First-principles data

formula & symmetry & system & functional & remark & cell volume per atom [Å³ per atom] \\
\hline
Co$_4$YMg & F-43m & - & r²SCAN & - & 14.4 \\
Cu$_3$O & P-31m & pressurized to 12 GPa & PBEsol & - & 9.9 \\
RbGaBr3 & C2/m & - & PBEsol & - & 36.0 \\
NiPd$_2$Ta & P4/mmm & under biaxial strain of -2.4% in the (001) plane & r²SCAN & - & 14.0 \\
AsOF & R-3m & - & PBEsol & - & 12.5 \\
dizirconium carbide & P-31m & - & PBEsol & - & 16.5 \\
HgZn3S3Te & R3m & - & PET-MAD-S 1.6+D3(BJ) (machine-learned potential) & - & 22.6 \\
beta-niobium monohydride & - & - & r2SCAN-L & - & 10.4 \\
ordered MgTe$_{0.5}$S$_{0.5}$ & Cm & - & AM05 & - & 27.7 \\
ZnHgMgSe$_3$ & P3m1 & under biaxial strain of -3% in the (11-20) plane & Hartree-Fock & - & 27.1 \\
TaYN$_2$ & R-3m & - & optB88-vdW & - & 12.3 \\
In$_2$AuAg & P-3m1 & - & PBEsol & - & 22.0 \\
ordered Ge$_{0.125}$Si$_{0.875}$ & Cmm2 & - & GFN1-xTB (tight binding) & - & 23.4 \\
ZrMoS4 & Pm & +1.5% biaxial strain in the (001) plane & LDA & - & 18.6 \\
AlCuPdIr & F-43m & +0.5% uniaxial deformation along [110] & PBEsol & - & 13.2 \\
La$_4$O & Pm-3m & under biaxial strain of -1.6% in the (110) plane & HSE06 & - & 27.9 \\
GaKGeSe$_4$ & I-4 & - & HSE06 & - & 30.4 \\
Mg$_2$CaP$_2$ & P-3m1 & - & B3PW91 & - & 21.6 \\
calcium tetrafluoroberyllate & I4$_1$/a & - & r²SCAN & - & 10.8 \\
Ga$_2$Ti$_6$C & P4/mmm & +2% uniaxial deformation along [001] & LDA & - & 14.4 \\
NbAlSn$_2$O$_6$ & Pmm2 & - & MACE-MPA-0 (machine-learned potential) & - & 13.9 \\
MgZn2In2O6 & R3m & - & MACE-MPA-0 (machine-learned potential) & - & 13.3 \\
PbHg4Se4Te & I-4m2 & - & MACE-MPA-0 (machine-learned potential) & - & 34.2 \\
NbTaAsSb & Pc & - & optB88-vdW & - & 20.0 \\
Pb2CaBiBr2Cl & P4/mmm & - & OFR2 & - & 33.9 \\
Pb$_4$S$_2$SeTe & Cm & - & MACE-MPA-0 (machine-learned potential) & doubtful: it relaxed to a cell whose proportions differ from the given one's by over 8% & 36.6 \\
Ag2AlBSe4 & I-4 & - & PBEsol & - & 21.3 \\
Li$_2$CsSbBr$_6$ & R-3 & - & LDA & - & 33.0 \\
La$_2$KCsO$_4$ & P-6m2 & - & r²SCAN & - & 19.9 \\
ZrPdGe & P-62m & - & PBEsol & - & 16.8 \\
AlAgTa & I4mm & - & rev-vdW-DF2 & - & 16.8 \\
ordered Hf$_{0.5}$Ti$_{0.5}$Li & P4mm & - & WC & - & 19.3 \\